Compound, Symmetry, Case, Theory, Remark, Result
amorphous SiO2 with 4.1 OH/nm², -, "reaction O-H* + HfCp(NMe2)3 → O-Hf(C5H5)(NMe2)2* + HNMe2 (HfCp(NMe2)3 = (cyclopentadienyl)tris(dimethylamido)hafnium) at a full inhibitor layer of trimethoxy(phenyl)silane (bound by SiPh(OMe)3 + H* → SiC8H11O2* + CH4O; 2.1 per nm²), less one molecule per cell,, 1.45 nm² surface unit cell, gas-phase pressure of 10 Pa", transition-state theory on r2SCAN+rVV10, not checked against measurements; one patch of a glass that a learned potential made; the reference layer relaxed to a lower form; the slab has a lower form; with estimated vibrations, "log10(net TOF / s⁻¹) at 150 °C, without competing reactions 4.1; log10(net TOF / s⁻¹) at 250 °C, without competing reactions 3.9; log10(net TOF / s⁻¹) at 350 °C, without competing reactions 3.2"
acetic acid adsorbed on bare monoclinic HfO2(-111), -, associative (non-dissociative) adsorption at 0.76 nm⁻², RPBE-D3//r2SCAN+rVV10, "at best metastable, as a reacted form is lower in r2SCAN+rVV10", "adsorption energy, defined as E(adsorbate/surface) − E(surface) − E(free adsorbate) -0.91 eV"
amorphous InGaZnO4 (cooled at 270 K/ps), -, "O atom (bonded to 1 Ga and 2 Zn; to 1 Ga and 3 Zn without the defect; 2.72 Å from the defect) at an O vacancy holding one H (charge -1; as H on metal; the missing O was bonded to 2 In and 1 Ga; nearest metals Zn at 1.5 Å, In at 1.9 Å, Zn at 2.1 Å, Zn at 2.6 Å and Ga at 3.0 Å)", LAK on r2SCAN geometries, "such values missed their lab check; a learned potential made the glass; metals trap two of the electrons, and in HSE06 such forms are almost never as stable as charge +1; includes a lasting rearrangement of the glass", ¹⁷O quadrupolar coupling constant C_Q 5.01 MHz
the reaction Mo(C6H6)2(g) + 12 HCOOH(g) → Mo(s) + 24 CO(g) + 18 H2(g), -, -, optB88-vdW//rev-vdW-DF2, "this method missed its lab check, putting depositions too far uphill", "ΔE_rxn (electronic) 26.14 eV; thermodynamic driving force as ΔG of reaction at 200 °C, each gas at 1 bar 1.87 eV; thermodynamic driving force as ΔG of reaction at 300 °C, each gas at 1 bar -2.20 eV; thermodynamic driving force as ΔG of reaction at 400 °C, each gas at 1 bar -6.29 eV"
reaction Ru(PhEt)(chd)* → Ru(chd)* + PhEt* on Ru(0001) precovered with 0.6 PhEt per nm², -, "1.59 nm² cell, PhEt: ethylbenzene, chd: 1,3-cyclohexadiene", rev-vdW-DF2, this method missed its lab check on clean surfaces' barriers; any barrier to entering the layer is left out; DFT didn't follow the whole path, E_TS − E(gas-phase reactant) -0.62 eV
dimerized Si(100)-(2×1) with one terminal Si-H bond per dimer atom, -, "etch step (*Si)SiBr3 → *SiBr + SiBr2(g) (SiBr2 leaving; once the site has reacted with 2 HBr), computational cell spanning 1.18 nm² in the surface plane", RPBE//r2SCAN+rVV10, not checked against measurements; may include the relief of strain in an etched pit, "reaction energy (to the adsorbed products, before desorption) 0.68 eV"
cleavage of the TiF2–O bond in gas-phase TiOF2, -, -, r2SCAN-D4//ωB97X-D3(BJ), not checked against measurements, BDE(0 K) 6.96 eV
gas-phase addition of NH3 to WO2Cl2 to form WO(NH2)(OH)Cl2, -, -, ωB97M-V//ωB97X-D3(BJ), not checked against measurements, enthalpy change of the reaction at 298 K -11.9 kJ mol⁻¹; reaction free energy ΔG at 100 °C and 1 bar 40.3 kJ mol⁻¹; reaction free energy ΔG at 200 °C and 1 bar 54.3 kJ mol⁻¹; reaction free energy ΔG at 300 °C and 1 bar 68.0 kJ mol⁻¹; reaction free energy ΔG at 400 °C and 1 bar 81.5 kJ mol⁻¹
non-crystalline Si3N4 with 4.3 surface NH2 and 4.3 surface NH per square nanometer, -, "reaction N-H* + MoO2Cl2 → N-MoO2Cl* + HCl at a full inhibitor layer of hexafluoroacetylacetone (enol) (bound by Hhfac + NH2* → C5HO2F6* + NH3; 1.7 per nm²), less one molecule per cell,, 1.16 nm² surface unit cell, gas-phase pressure of 10 Pa", transition-state theory on HSE06-D3(BJ)//r2SCAN+rVV10, "not checked against measurements; from a constrained structure, not a true saddle; its edge-sharing tetrahedra may be unusually reactive; one patch of a glass that a learned potential made; the slab has a lower form; with estimated vibrations", "log10(net TOF / s⁻¹) at 250 °C, without competing reactions 2.1; log10(net TOF / s⁻¹) at 400 °C, without competing reactions 1.6; log10(net TOF / s⁻¹) at 550 °C, without competing reactions 1.3"
MgO, Fm-3m, "N on O's site, charge +2, spin 1/2, about C2v symmetry, nucleus: O with 6 Mg at 2.10 to 2.16 Å, 2.72 Å from the atom with the most spin, mean of 4 alike", HSE06, this charge is never the stable one, isotropic hyperfine parameter a for ¹⁷O -2.95 MHz; ¹⁷O axial hyperfine parameter b with A∥ = a + 2b -4.25 MHz; spin density integrated over the atom's Voronoi cell 0.023 electrons; integrated s spin density inside the atomic PAW sphere 0.001 electrons; p-orbital spin population in the atom's PAW sphere 0.020 electrons